Calculated properties

Q: What does r2SCAN+rVV10 give for a sheet of Zn2AsBr (bilayer, 180° twist, Br on top of Br) (remark: doubtful)?
A: The electron affinity is 4.31 eV.

Task: estimate the LDA result for a sheet of ordered GaSe0.5S0.5 (two monolayers stacked with a 180° twist, sulfur over hollow sites) (remark: doubtful).
Answer: electron affinity 3.92 eV